Within HSE, LiTl(SeO4)2 (space group C2/m, No. 12) is found to have a computed direct band gap of 3.24 eV, a computed Eg^SOC of 3.18 eV and a computed lowest direct energy gap with spin–orbit effects of 3.25 eV. Within HSE, ZnTa2N4 (space group Fd-3m, No. 227) is found to have a computed direct band gap of 1.13 eV, a computed Eg^SOC of 1.10 eV and a computed lowest direct energy gap with spin–orbit effects of 1.10 eV.